Calculated properties

Within rev-vdW-DF2, adsorbed (CH<sub>3</sub>)<sub>3</sub>CNH<sub>2</sub> on Mo(110) with preadsorbed CH<sub>2</sub>CHCH<sub>2</sub> at 2.7 per nm² (A = 1.12 nm²) is found to have a shortest bond from adsorbate N to surface Mo of 2.37 Å, a longest C-C bond length within the adsorbate of 1.54 Å and a C-N bond length within the adsorbate of 1.51 Å.